Relaxed structures from a DFT study of interstitial C near the interface of Al2O3 on 4H-SiC(0001)

They can include metastable forms and reference structures, such as a clean host or a free molecule. Learned potentials proposed many of the starting structures, and made any amorphous part.

A periodic cell (Al50C76H4O81Si75, charge +2), relaxed in HSE06:
286
Lattice="11.0974 0 0 -0.4268 11.0892 0 0.2194 0.2714 24.2736" pbc="T T T"
C 8.161 0.79 0.126
C 10.31 3.076 0.229
C 7.299 3.74 0.218
C 4.264 4.433 0.188
C 6.474 6.649 0.23
C 0.424 8.2 0.214
C 8.666 8.903 0.25
C 5.574 9.621 0.189
C 0.043 0.083 0.292
C 5.158 1.511 0.325
C 3.417 7.51 0.28
C 2.574 10.472 0.28
C 2.195 2.331 0.389
C 1.277 5.228 0.374
C 9.447 5.97 0.432
Si 6.47 0.259 0.81
Si 8.592 2.514 0.795
Si 5.592 3.264 0.848
Si 4.726 6.186 0.771
Si 6.882 8.394 0.795
Si 0.441 1.833 0.892
Si 7.718 5.442 0.908
Si 1.692 7.008 0.87
Si 3.908 9.204 0.907
Si 0.86 9.892 0.888
Si 8.986 10.673 0.854
Si 3.475 1.066 0.992
Si 2.619 4.05 1.015
Si 9.9 7.693 0.991
Si 10.692 4.734 1.059
C 6.457 0.294 2.731
C 8.588 2.518 2.73
C 4.725 6.222 2.712
C 6.895 8.434 2.719
C 3.46 1.055 2.836
C 0.477 1.799 2.787
C 5.591 3.267 2.756
C 7.721 5.467 2.796
C 1.739 6.963 2.779
C 9.869 7.703 2.847
C 3.879 9.201 2.783
C 0.902 9.922 2.781
C 9.01 10.663 2.757
C 2.606 4.022 2.86
C 10.706 4.737 2.891
Si 1.744 0.555 3.418
Si 9.856 1.299 3.393
Si 6.88 2.026 3.362
Si 3.902 2.787 3.436
Si 8.985 4.23 3.432
Si 6.006 4.993 3.387
Si 3.037 5.757 3.416
Si 8.149 7.2 3.404
Si 5.175 7.945 3.355
Si 2.174 8.688 3.407
Si 10.287 9.438 3.414
Si 7.305 10.159 3.374
Si 4.332 10.909 3.412
Si 0.898 3.507 3.463
Si 0.05 6.475 3.458
C 1.752 0.556 5.31
C 9.86 1.302 5.3
C 6.874 2.033 5.276
C 3.896 2.779 5.323
C 0.904 3.508 5.341
C 8.998 4.244 5.324
C 6.012 4.997 5.292
C 3.038 5.743 5.314
C 0.049 6.471 5.337
C 8.15 7.21 5.304
C 5.169 7.949 5.275
C 2.177 8.687 5.303
C 10.289 9.44 5.307
C 7.302 10.162 5.284
C 4.318 10.908 5.303
Si 6.452 0.311 5.901
Si 3.462 1.051 5.921
Si 0.473 1.783 5.933
Si 8.57 2.522 5.922
Si 5.606 3.272 5.917
Si 2.614 4.012 5.934
Si 10.713 4.741 5.938
Si 7.72 5.485 5.915
Si 4.744 6.23 5.917
Si 1.757 6.965 5.935
Si 9.861 7.711 5.916
Si 6.872 8.441 5.904
Si 3.885 9.18 5.905
Si 0.901 9.921 5.923
Si 9.005 10.667 5.911
C 6.443 0.312 7.796
C 3.462 1.055 7.813
C 0.479 1.781 7.822
C 8.566 2.524 7.819
C 5.613 3.279 7.815
C 2.616 4.008 7.827
C 10.716 4.74 7.825
C 7.734 5.493 7.812
C 4.746 6.23 7.822
C 1.757 6.955 7.823
C 9.866 7.712 7.804
C 6.87 8.445 7.819
C 3.875 9.182 7.807
C 0.903 9.915 7.815
C 9.003 10.67 7.81
Si 8.137 0.801 8.438
Si 5.172 1.553 8.422
Si 2.188 2.285 8.447
Si 10.28 3.004 8.424
Si 4.324 4.498 8.438
Si 9.443 5.99 8.43
Si 6.455 6.706 8.429
Si 3.456 7.457 8.44
Si 0.48 8.187 8.436
Si 8.595 8.945 8.408
Si 5.573 9.685 8.4
Si 2.601 10.428 8.441
Si 10.721 11.143 8.433
Si 7.314 3.783 8.457
Si 1.331 5.23 8.451
C 8.11 0.792 10.35
C 5.175 1.568 10.304
C 10.265 2.985 10.301
C 4.332 4.495 10.343
C 9.465 6.005 10.305
C 3.448 7.452 10.341
C 0.489 8.175 10.329
C 8.596 8.948 10.331
C 5.554 9.678 10.318
C 10.719 11.126 10.327
C 2.192 2.291 10.369
C 7.329 3.82 10.39
C 1.331 5.213 10.36
C 6.468 6.71 10.374
C 2.599 10.445 10.355
Si 6.873 8.467 10.699
Si 0.465 1.774 10.902
Si 8.558 2.518 10.909
Si 5.631 3.28 10.93
Si 10.698 4.714 10.909
Si 4.734 6.223 10.935
Si 9.891 7.703 10.947
Si 3.837 9.176 10.932
Si 0.898 9.892 10.947
Si 8.999 10.684 10.922
Si 6.389 0.311 10.968
Si 3.486 1.085 10.963
Si 2.623 4.013 10.956
Si 7.822 5.551 11.046
Si 1.745 6.926 10.965
H 0.451 1.732 12.383
H 4.732 6.22 12.428
O 10.579 4.621 12.486
O 6.154 0.227 12.589
O 3.647 1.183 12.644
O 8.454 2.461 12.585
O 5.642 3.209 12.608
O 2.789 4.037 12.64
O 1.825 6.887 12.627
O 9.846 7.842 12.601
O 3.744 9.256 12.586
O 0.864 9.689 12.593
O 9.033 10.704 12.566
O 8.049 5.753 12.68
C 6.559 8.429 12.675
Al 4.192 10.84 13.473
Al 4.039 2.932 13.562
Al 9.394 4.129 13.67
O 6.102 8.27 13.677
Al 2.005 8.486 13.683
Al 10.206 9.449 13.668
Al 9.563 1.082 13.762
Al 6.927 2.426 13.8
Al 8.848 6.928 13.923
Al 2.523 5.419 13.955
O 10.314 2.668 14.211
O 10.459 11.132 14.406
O 7.945 1.05 14.604
O 7.799 3.835 14.625
O 8.836 8.68 14.61
O 2.72 10.144 14.583
O 5.176 2.009 14.653
O 9.885 5.639 14.744
O 2.866 7.081 14.727
O 3.921 4.401 14.751
O 0.497 8.813 14.785
O 2.026 1.658 14.894
Al 1.077 11.033 14.9
O 1.228 4.552 14.99
Al 0.726 2.794 15.104
O 5.126 10.512 15.138
O 7.614 6.736 15.305
Al 6.666 11.209 15.792
Al 7.648 5.08 15.88
Al 0.1 5.554 15.979
Al 3.818 9.63 16.083
Al 4.728 1.381 16.24
Al 8.137 8.347 16.241
Al 4.382 4.381 16.45
Al 2.836 7.177 16.492
O 0.973 6.918 16.627
Al 0.373 8.639 16.631
O 0.566 10.676 16.636
O 10.97 2.386 16.659
O 6.208 4.345 16.801
O 4.533 8.013 16.822
O 2.312 8.898 16.843
O 7.374 9.992 16.841
O 6.387 1.378 16.904
O 3.455 11.137 17.02
O 8.988 5.1 17.145
O 4.043 2.767 17.152
O 9.695 8.414 17.17
O 3.238 5.543 17.274
Al 0.229 0.947 17.606
O 0.337 4.727 17.626
O 7.29 7.419 17.713
Al 6.821 2.871 17.802
Al 10.06 3.564 17.761
Al 1.918 10.445 17.871
O 8.529 2.687 18.107
Al 5.631 7.79 18.221
Al 8.71 6.488 18.305
O 1.845 1.085 18.396
Al 1.865 5.174 18.43
O 9.631 11.221 18.535
Al 3.267 2.105 18.6
O 0.585 9.071 18.621
Al 7.157 10.308 18.663
O 5.561 9.499 18.868
Al 9.908 9.06 19.015
O 10.646 2.595 19.226
O 2.36 3.553 19.201
O 2.716 9.987 19.344
Al 9.143 1.459 19.407
O 6.13 3.473 19.396
O 9.85 7.223 19.419
O 7.401 0.813 19.483
O 4.602 1.197 19.496
O 5.371 6.47 19.52
O 8.189 9.274 19.601
O 8.173 5.472 19.671
O 1.692 6.441 19.687
Al 4.324 10.469 19.686
Al 1.789 8.42 19.846
Al 6.506 5.142 19.944
Al 1.005 2.841 20.136
Al 5.828 2.106 20.534
O 3.383 8.127 20.617
Al 9.437 6.272 20.911
O 10.195 9.701 20.946
O 1.499 1.368 21.057
Al 4.429 6.891 21.075
O 9.601 1.164 21.206
O 0.672 4.188 21.197
Al 1.501 5.819 21.438
Al 8.506 9.176 21.409
O 4.509 10.326 21.446
Al 11.133 0.262 21.506
O 1.363 9.085 21.523
O 4.371 2.568 21.631
O 3.414 5.476 21.611
O 11.019 6.837 21.74
O 8.277 7.381 21.681
O 7.173 2.333 21.796
O 6.478 5.157 21.767
O 5.732 7.875 21.864
O 9.243 4.687 22.003
O 7.26 10.355 21.959
Al 3.022 9.329 22.052
Al 2.94 1.439 22.165
Al 8.241 0.938 22.384
Al 7.656 3.956 22.527
Al -0.009 8.514 22.54
Al 5.747 9.592 22.499
Al 3.895 4.077 22.646
Al 6.894 6.787 22.576
Al 10.834 4.221 22.746
O 3.53 8.055 23.142
O 9.348 9.126 23.122
O 2.75 10.96 23.054
O 0.38 0.341 23.153
O 2.577 2.82 23.206
O 1.228 5.261 23.233
H 5.349 1.775 23.506
H 9.717 6.288 23.616

A periodic cell (Al50C76H4O81Si75, charge +1, net moment 1 μB), relaxed in HSE06:
286
Lattice="11.0974 0 0 -0.4268 11.0892 0 0.2194 0.2714 24.2736" pbc="T T T"
C 8.164 0.784 0.127
C 10.314 3.069 0.223
C 7.303 3.734 0.216
C 4.269 4.426 0.184
C 6.476 6.643 0.229
C 0.425 8.193 0.215
C 5.576 9.614 0.188
C 0.044 0.075 0.292
C 5.162 1.504 0.324
C 3.419 7.504 0.277
C 8.667 8.896 0.253
C 2.575 10.466 0.276
C 2.2 2.324 0.382
C 1.28 5.221 0.369
C 9.449 5.964 0.43
Si 6.473 0.252 0.811
Si 8.596 2.507 0.794
Si 5.596 3.257 0.848
Si 4.728 6.18 0.77
Si 6.883 8.388 0.798
Si 0.446 1.826 0.887
Si 7.721 5.435 0.908
Si 1.694 7 0.869
Si 3.91 9.197 0.906
Si 0.862 9.885 0.888
Si 8.988 10.666 0.857
Si 3.478 1.059 0.989
Si 2.623 4.042 1.01
Si 9.902 7.685 0.993
Si 10.696 4.726 1.055
C 6.461 0.284 2.731
C 8.592 2.509 2.728
C 4.729 6.214 2.71
C 6.898 8.426 2.719
C 3.465 1.046 2.833
C 0.481 1.79 2.782
C 5.595 3.258 2.754
C 7.725 5.459 2.794
C 1.744 6.954 2.777
C 9.873 7.694 2.848
C 3.882 9.193 2.781
C 0.906 9.913 2.78
C 9.013 10.653 2.758
C 2.61 4.014 2.855
C 10.711 4.728 2.887
Si 1.748 0.546 3.418
Si 9.861 1.289 3.393
Si 6.885 2.017 3.364
Si 3.906 2.777 3.435
Si 8.989 4.222 3.432
Si 6.011 4.985 3.389
Si 3.042 5.748 3.417
Si 8.152 7.192 3.408
Si 5.178 7.937 3.359
Si 2.179 8.68 3.409
Si 10.291 9.429 3.417
Si 7.308 10.149 3.379
Si 4.336 10.899 3.414
Si 0.903 3.498 3.461
Si 0.054 6.466 3.459
C 1.756 0.546 5.307
C 9.866 1.29 5.296
C 6.878 2.02 5.275
C 3.9 2.768 5.318
C 0.91 3.498 5.337
C 9.003 4.234 5.321
C 6.018 4.987 5.291
C 3.045 5.733 5.312
C 0.055 6.462 5.336
C 8.155 7.2 5.303
C 5.174 7.939 5.274
C 2.184 8.678 5.303
C 10.294 9.429 5.307
C 7.306 10.151 5.284
C 4.323 10.897 5.303
Si 6.456 0.297 5.91
Si 3.467 1.04 5.923
Si 0.478 1.772 5.934
Si 8.576 2.51 5.922
Si 5.611 3.26 5.917
Si 2.62 4.001 5.934
Si 10.718 4.731 5.939
Si 7.726 5.476 5.921
Si 4.752 6.221 5.924
Si 1.763 6.956 5.938
Si 9.865 7.701 5.922
Si 6.876 8.43 5.917
Si 3.893 9.17 5.915
Si 0.906 9.91 5.927
Si 9.009 10.654 5.917
C 6.447 0.294 7.8
C 3.467 1.044 7.81
C 0.484 1.77 7.82
C 8.573 2.509 7.813
C 5.616 3.265 7.809
C 2.623 3.997 7.822
C 10.723 4.728 7.822
C 7.741 5.481 7.811
C 4.758 6.221 7.824
C 1.765 6.946 7.821
C 9.87 7.702 7.805
C 6.875 8.431 7.819
C 3.886 9.172 7.813
C 0.91 9.905 7.814
C 9.007 10.655 7.81
Si 8.14 0.784 8.441
Si 5.178 1.539 8.424
Si 2.194 2.274 8.448
Si 10.284 2.993 8.426
Si 7.319 3.768 8.449
Si 4.332 4.49 8.438
Si 1.339 5.221 8.447
Si 9.45 5.979 8.433
Si 3.467 7.446 8.447
Si 0.484 8.176 8.439
Si 8.589 8.928 8.43
Si 5.588 9.663 8.437
Si 2.61 10.417 8.445
Si 10.724 11.131 8.433
Si 6.469 6.7 8.457
C 8.112 0.773 10.346
C 5.178 1.555 10.302
C 10.268 2.976 10.302
C 4.337 4.486 10.336
C 1.344 5.206 10.347
C 9.478 5.992 10.306
C 3.46 7.439 10.346
C 0.497 8.166 10.329
C 8.593 8.931 10.333
C 5.568 9.654 10.349
C 10.722 11.117 10.322
C 2.196 2.282 10.367
C 7.333 3.791 10.366
C 6.489 6.689 10.386
C 2.606 10.436 10.353
Si 0.468 1.764 10.902
Si 8.557 2.496 10.902
Si 5.634 3.269 10.917
Si 2.629 4.007 10.948
Si 10.717 4.707 10.913
Si 4.755 6.212 10.945
Si 9.891 7.702 10.949
Si 6.883 8.439 10.88
Si 3.85 9.165 10.942
Si 0.903 9.886 10.941
Si 9 10.662 10.92
Si 6.39 0.292 10.981
Si 3.49 1.078 10.969
Si 7.833 5.507 11.03
Si 1.755 6.918 10.96
H 0.454 1.723 12.382
H 4.735 6.204 12.437
O 10.653 4.612 12.49
O 6.14 0.267 12.602
O 8.435 2.442 12.571
O 5.642 3.226 12.591
O 2.786 4.04 12.629
O 1.829 6.881 12.623
O 9.853 7.849 12.601
O 3.683 9.255 12.594
O 0.863 9.7 12.586
O 9.04 10.71 12.563
O 3.646 1.186 12.651
O 8.129 5.581 12.671
C 6.893 8.236 12.83
Al 4.198 10.826 13.47
Al 4.05 2.964 13.553
Al 9.36 4.218 13.623
O 6.116 8.576 13.635
Al 9.55 1.115 13.748
Al 2.029 8.513 13.664
Al 10.203 9.468 13.667
Al 6.921 2.441 13.799
Al 2.497 5.443 13.937
Al 8.705 7.014 13.854
O 10.275 2.715 14.196
O 10.445 11.163 14.404
O 7.943 1.064 14.608
O 7.78 3.839 14.634
O 2.728 10.165 14.602
O 5.189 2.083 14.663
O 3.897 4.432 14.736
O 9.819 5.694 14.729
O 2.85 7.105 14.724
O 8.882 8.712 14.657
O 0.518 8.874 14.784
O 1.989 1.667 14.904
Al 1.057 11.035 14.902
O 1.198 4.578 14.975
Al 0.69 2.814 15.08
O 5.075 10.64 15.207
O 7.559 6.774 15.303
Al 6.679 11.238 15.806
Al 7.65 5.112 15.85
Al 0.053 5.585 15.942
Al 3.789 9.662 16.109
Al 4.747 1.353 16.211
Al 8.122 8.361 16.235
Al 4.373 4.387 16.427
Al 2.814 7.193 16.482
O 0.943 6.938 16.604
Al 0.351 8.658 16.614
O 0.539 10.685 16.649
O 10.941 2.402 16.651
O 6.197 4.384 16.794
O 4.512 8.044 16.832
O 6.394 1.4 16.922
O 2.29 8.912 16.864
O 7.363 10.009 16.854
O 4.05 2.764 17.124
O 8.972 5.121 17.14
O 3.419 11.166 17.064
O 9.679 8.423 17.192
O 3.224 5.555 17.259
Al 0.197 0.962 17.591
O 0.318 4.748 17.607
O 7.28 7.437 17.723
Al 6.808 2.918 17.774
Al 10.045 3.585 17.751
Al 1.881 10.453 17.895
O 8.51 2.714 18.12
Al 5.621 7.806 18.215
Al 8.7 6.502 18.3
O 1.804 1.101 18.413
Al 1.852 5.174 18.406
O 9.59 11.253 18.528
Al 3.263 2.092 18.556
O 0.57 9.085 18.639
Al 7.152 10.33 18.673
O 5.555 9.514 18.875
Al 9.895 9.052 19.016
O 10.63 2.623 19.229
O 2.36 3.552 19.172
Al 9.128 1.493 19.412
O 6.126 3.482 19.389
O 9.842 7.226 19.426
O 2.694 9.999 19.366
O 7.377 0.832 19.521
O 4.589 1.201 19.494
O 5.367 6.477 19.518
O 8.181 9.288 19.61
O 8.167 5.48 19.671
O 1.686 6.436 19.679
Al 4.309 10.479 19.68
Al 1.778 8.418 19.847
Al 6.501 5.147 19.938
Al 1.013 2.83 20.111
Al 5.858 2.087 20.502
O 3.377 8.124 20.613
Al 9.432 6.27 20.909
O 10.192 9.705 20.95
O 1.499 1.368 21.063
Al 4.427 6.891 21.068
O 9.603 1.173 21.208
O 0.686 4.174 21.191
Al 1.503 5.809 21.427
Al 8.505 9.177 21.413
O 4.506 10.323 21.444
Al 11.133 0.266 21.504
O 1.359 9.073 21.53
O 4.392 2.561 21.628
O 3.419 5.472 21.607
O 11.017 6.829 21.739
O 8.275 7.38 21.682
O 7.182 2.338 21.797
O 6.479 5.158 21.765
O 5.728 7.875 21.864
O 9.247 4.683 21.999
Al 3.02 9.326 22.047
O 7.261 10.356 21.968
Al 2.959 1.438 22.149
Al 8.243 0.94 22.385
Al 7.658 3.956 22.523
Al -0.012 8.507 22.543
Al 5.744 9.592 22.497
Al 3.909 4.068 22.636
Al 6.891 6.786 22.574
Al 10.842 4.211 22.736
O 2.748 10.957 23.05
O 3.53 8.054 23.14
O 9.347 9.114 23.126
O 0.368 0.32 23.153
O 2.589 2.813 23.201
O 1.23 5.255 23.228
H 5.356 1.769 23.505
H 9.72 6.282 23.615

A periodic cell (Al50C76H4O81Si75), relaxed in HSE06:
286
Lattice="11.0974 0 0 -0.4268 11.0892 0 0.2194 0.2714 24.2736" pbc="T T T"
C 8.162 0.791 0.128
C 10.313 3.074 0.225
C 7.301 3.742 0.218
C 4.268 4.432 0.184
C 6.471 6.651 0.234
C 0.422 8.201 0.212
C 5.572 9.621 0.19
C 0.042 0.084 0.295
C 5.159 1.513 0.322
C 3.419 7.51 0.279
C 8.664 8.906 0.26
C 2.575 10.472 0.271
C 2.201 2.33 0.373
C 1.278 5.227 0.367
C 9.445 5.974 0.43
Si 6.469 0.261 0.808
Si 8.593 2.515 0.795
Si 5.593 3.266 0.848
Si 4.724 6.186 0.773
Si 6.879 8.396 0.799
Si 0.445 1.835 0.887
Si 7.717 5.444 0.909
Si 1.689 7.009 0.865
Si 3.905 9.205 0.905
Si 0.859 9.894 0.885
Si 8.985 10.676 0.86
Si 3.474 1.066 0.986
Si 2.621 4.05 1.004
Si 9.898 7.695 0.992
Si 10.691 4.735 1.052
C 6.451 0.298 2.726
C 8.583 2.523 2.725
C 4.718 6.227 2.707
C 6.888 8.44 2.717
C 3.454 1.06 2.827
C 0.473 1.805 2.78
C 5.586 3.272 2.751
C 2.6 4.027 2.849
C 7.715 5.473 2.792
C 1.732 6.968 2.771
C 9.863 7.708 2.845
C 3.871 9.207 2.778
C 0.895 9.927 2.775
C 9.004 10.669 2.757
C 10.7 4.742 2.883
Si 1.737 0.56 3.416
Si 9.85 1.305 3.392
Si 6.875 2.032 3.361
Si 3.895 2.792 3.432
Si 8.978 4.237 3.431
Si 6 4.999 3.386
Si 3.029 5.763 3.412
Si 8.142 7.207 3.406
Si 5.166 7.951 3.356
Si 2.165 8.694 3.405
Si 10.28 9.444 3.416
Si 7.298 10.165 3.376
Si 4.325 10.914 3.409
Si 0.892 3.514 3.458
Si 0.041 6.48 3.457
C 1.738 0.566 5.301
C 9.848 1.309 5.291
C 6.862 2.042 5.267
C 3.883 2.789 5.311
C 0.891 3.519 5.331
C 8.985 4.254 5.317
C 6.001 5.007 5.282
C 3.025 5.755 5.302
C 0.033 6.481 5.33
C 8.137 7.22 5.297
C 5.155 7.96 5.265
C 2.162 8.697 5.294
C 10.276 9.449 5.304
C 7.289 10.172 5.276
C 4.305 10.918 5.293
Si 6.439 0.319 5.901
Si 3.449 1.061 5.918
Si 0.457 1.793 5.93
Si 8.558 2.531 5.922
Si 5.594 3.282 5.912
Si 2.601 4.026 5.929
Si 10.698 4.751 5.939
Si 7.707 5.497 5.92
Si 4.733 6.241 5.915
Si 1.739 6.975 5.932
Si 9.844 7.721 5.924
Si 6.857 8.452 5.909
Si 3.87 9.192 5.906
Si 0.888 9.931 5.925
Si 8.989 10.675 5.916
C 6.423 0.323 7.782
C 3.443 1.072 7.797
C 0.456 1.795 7.808
C 8.55 2.535 7.809
C 5.596 3.292 7.798
C 2.599 4.03 7.808
C 10.696 4.754 7.819
C 7.715 5.51 7.805
C 4.734 6.245 7.804
C 1.73 6.97 7.809
C 9.842 7.728 7.804
C 6.847 8.459 7.801
C 3.852 9.198 7.795
C 0.885 9.93 7.808
C 8.982 10.679 7.805
Si 8.114 0.81 8.437
Si 5.154 1.566 8.415
Si 2.167 2.307 8.431
Si 10.261 3.02 8.429
Si 7.298 3.797 8.449
Si 4.31 4.516 8.43
Si 1.309 5.246 8.449
Si 9.422 6.005 8.438
Si 3.435 7.464 8.419
Si 0.455 8.205 8.441
Si 8.553 8.954 8.432
Si 5.556 9.692 8.412
Si 2.581 10.451 8.446
Si 10.7 11.156 8.431
Si 6.44 6.734 8.451
C 8.081 0.8 10.34
C 5.154 1.59 10.283
C 2.163 2.328 10.316
C 10.243 3.005 10.305
C 4.317 4.513 10.323
C 1.304 5.233 10.349
C 9.442 6.022 10.309
C 3.417 7.453 10.296
C 0.459 8.201 10.332
C 8.542 8.961 10.329
C 5.512 9.695 10.297
C 10.697 11.145 10.315
C 7.315 3.826 10.358
C 6.447 6.736 10.364
C 2.573 10.482 10.357
Si 6.344 0.316 10.949
Si 0.459 1.795 10.884
Si 8.534 2.524 10.906
Si 5.621 3.295 10.909
Si 2.606 4.037 10.941
Si 10.674 4.739 10.932
Si 4.723 6.246 10.921
Si 9.846 7.737 10.946
Si 6.804 8.5 10.911
Si 3.803 9.177 10.873
Si 8.974 10.687 10.909
Si 3.458 1.151 10.988
Si 7.782 5.558 11.035
Si 1.721 6.946 10.953
Si 0.882 9.92 10.956
H 0.488 1.742 12.358
H 4.698 6.257 12.412
O 10.576 4.657 12.515
O 3.67 9.115 12.52
O 9.045 10.718 12.547
O 6.112 0.248 12.574
O 3.544 1.424 12.588
O 8.443 2.455 12.571
O 5.676 3.236 12.573
O 2.791 4.094 12.607
O 1.803 6.908 12.607
O 9.781 7.884 12.604
O 0.869 9.717 12.604
O 8.016 5.694 12.663
C 6.805 8.346 12.831
Al 4.09 2.906 13.507
Al 4.676 10.227 13.548
O 6.002 8.866 13.635
Al 9.413 4.06 13.682
Al 8.297 7.282 13.654
Al 2.086 8.448 13.655
Al 10.216 9.432 13.674
Al 9.58 1.024 13.761
Al 6.918 2.422 13.806
Al 2.565 5.36 13.952
O 10.367 2.582 14.143
O 10.475 11.092 14.422
O 7.973 1.022 14.606
O 7.806 3.775 14.617
O 2.885 9.955 14.612
O 5.259 2.087 14.666
O 3.954 4.376 14.714
O 2.888 7.015 14.713
O 8.827 8.822 14.653
O 0.568 8.848 14.787
Al 1.108 10.901 14.874
O 2.022 1.526 14.971
O 1.289 4.464 14.976
O 9.807 5.226 15.041
Al 0.745 2.701 15.086
O 7.699 6.779 15.312
O 5.172 10.596 15.315
Al 7.997 5.103 15.779
Al 6.764 11.246 15.877
Al 0.179 5.433 15.987
Al 4.787 1.307 16.172
Al 3.832 9.607 16.174
Al 8.193 8.367 16.252
Al 4.476 4.337 16.393
Al 2.857 7.128 16.472
O 0.981 6.871 16.578
Al 0.398 8.599 16.626
O 10.952 2.358 16.657
O 0.582 10.608 16.653
O 6.268 4.371 16.776
O 4.554 7.993 16.828
O 6.423 1.389 16.948
O 2.328 8.838 16.922
O 7.44 10.018 16.922
O 4.083 2.723 17.099
O 3.446 11.128 17.074
O 9.736 8.425 17.194
O 8.954 5.058 17.341
O 3.281 5.503 17.253
Al 0.237 0.901 17.558
O 0.396 4.672 17.646
Al 6.856 2.945 17.731
O 7.316 7.448 17.74
Al 10.071 3.551 17.785
Al 1.907 10.418 17.906
O 8.543 2.63 18.114
Al 5.649 7.769 18.215
O 1.827 1.076 18.399
Al 1.933 5.124 18.423
Al 8.674 6.476 18.373
Al 3.302 2.054 18.525
O 9.663 11.215 18.563
O 0.597 9.047 18.666
Al 7.158 10.3 18.711
O 5.563 9.48 18.881
Al 9.92 9.047 19.014
O 2.419 3.509 19.193
O 10.641 2.615 19.268
Al 9.162 1.456 19.417
O 6.169 3.459 19.383
O 2.707 9.993 19.392
O 4.616 1.177 19.494
O 5.374 6.452 19.523
O 9.842 7.223 19.451
O 7.395 0.796 19.569
O 8.21 9.282 19.642
O 1.725 6.402 19.683
Al 4.327 10.463 19.682
O 8.145 5.508 19.77
Al 1.805 8.392 19.852
Al 6.49 5.115 19.956
Al 1.047 2.807 20.107
Al 5.909 2.052 20.476
O 3.403 8.112 20.613
Al 9.439 6.273 20.942
O 10.223 9.683 20.988
O 1.526 1.346 21.06
Al 4.444 6.875 21.069
O 9.62 1.145 21.218
O 0.714 4.151 21.196
Al 1.518 5.791 21.428
Al 8.526 9.175 21.437
O 4.525 10.314 21.446
Al 11.157 0.257 21.509
O 1.385 9.047 21.536
O 4.425 2.547 21.626
O 3.436 5.461 21.614
O 11.035 6.821 21.745
O 8.296 7.383 21.735
O 7.206 2.333 21.801
O 6.46 5.143 21.791
O 5.742 7.866 21.861
O 9.262 4.675 22.018
Al 3.04 9.322 22.04
O 7.272 10.346 21.986
Al 2.989 1.434 22.137
Al 8.256 0.933 22.386
Al 7.667 3.95 22.526
Al -0.003 8.511 22.532
Al 5.754 9.582 22.502
Al 3.939 4.056 22.631
Al 6.894 6.776 22.583
Al 10.858 4.194 22.733
O 2.761 10.953 23.045
O 3.547 8.057 23.142
O 9.358 9.139 23.142
O 0.384 0.349 23.159
O 2.609 2.807 23.193
O 1.237 5.246 23.229
H 5.353 1.779 23.502
H 9.718 6.288 23.616
